Simulation summary

PET-MAD-S 1.6+D3(BJ) (machine-learned potential) gives Ba2ZnSeO6 (Fm-3m) (+2.4% biaxial strain in the (001) plane) (remark: without LO-TO splitting) a highest zone-center phonon of 637 cm⁻¹.
HSE12s gives PbFCl-type BaFCl (shear strain of +2.4% between the [001] and [110] directions) (remark: without LO-TO splitting) a highest zone-center phonon of 284 cm⁻¹.
MACE-MPA-0 (machine-learned potential) predicts that K₂MnCl₄Br₂ (I4/mmm) (ε_biax = +1.2% in the (001) plane) (remark: without LO-TO splitting) has a highest zone-center phonon of 322 cm⁻¹.
DFT (PBEsol) gives CsHg₄P₂As (P4/mmm) (remark: without LO-TO splitting) a highest zone-center phonon of 188 cm⁻¹.